Simulation summary

MACE-MPA-0 (machine-learned potential) gives the (001) surface plane of BaSr4Ca8 in C2/m (16.4 Å film) a surface energy of 0.4 J m⁻².

r²SCAN gives a substitutional vanadium impurity at the Cr site in RbGaCr2O8 in C2/m (1 in 6) a total spin magnetic moment of the cell of 1 Bohr magnetons and a maximum local spin moment of 0.302 Bohr magnetons.

GGA-PBEsol gives the (100) surface plane of GaAl4As3Sb2 in I-4m2 (4.2 Å film) an electron affinity (EA) of 3.9 eV.

Stillinger-Weber (force field) gives CdHg4SSe4 in Imm2 a VRH shear modulus G of 22.01 GPa, a Hill Young's modulus EH of 58.25 GPa, a Poisson's ratio (Hill) of 0.323, a vL (polycrystal) of 3.320 km/s, a shear sound speed (polycrystalline) of 1.696 km/s and a Debye temperature (elastic) of 187.7 K.